Calculated properties

At the PBEsol level, Sc2MoO6 (I-42m, tetragonal) (on the lattice of Lu2MoO6) shows a modulus of rigidity (Hill average) of 37.94 GPa, an E_VRH of 99.75 GPa, a stiffness matrix element C11 of 123.2 GPa, a stiffness matrix element C12 of 89.61 GPa and a stiffness matrix element C13 of 50.34 GPa.